Computed values

According to PBEsol, NbAlPb2O6 (space group Pmm2) has a formation energy of -2.20 eV per atom.

According to HSE06, Al2AgAsSe2 (space group I-4m2) has a formation energy of -0.71 eV per atom.